Na$_{8}$SiO$_{6}$ (P6$_{3}$cm, No. 185) was studied in r2SCAN, where its volume equals 13.7 Å³/atom.

Within r2SCAN, CaSrO$_{2}$ (R-3m, No. 166) is found to have a hole self-trapping energy of 0.31 eV and a depth of the self-trapped hole's level of 1.09 eV.

Within r2SCAN+rVV10, H$_{2}$SiCO (310) (P4/m, No. 83) is found to have a surface energy of 0.12 J/m2.

MoSnO$_{4}$ (I4$_{1}$md, No. 109) was studied in SCAN, where its net moment equals 0.33 μB/atom.